DFT results

1. γ-BeLi2SiO4, -1% biaxial strain in the (001) plane: PBE0@PBE calculated band gap 8.4 eV
2. SnCa2Sb [Amm2], +2.4% biaxial strain in the (010) plane: DFT (PBEsol) calculated band gap 0.0 eV
3. Nb6PtPd [P4/mmm]: DFT (PBEsol) calculated band gap 0.0 eV
4. Al3GaP3As [R3m]: DFT-LDA calculated band gap 1.2 eV